First-principles data

At the HSE06 hybrid DFT level, Sn at the Zn position in ZnO (charge +1, spin 1/2, about C3v symmetry, nucleus: Zn with 4 O at 1.94 to 2.05 Å, 3.29 Å from the atom with the most spin, mean of 3 alike) (remark: probably depends on the cell's size; the isotropic part lacks core polarization) shows an isotropic ⁶⁷Zn hyperfine coupling a of 16.0 MHz and an axial ⁶⁷Zn hyperfine coupling b (A∥ = a + 2b) of 0.27 MHz.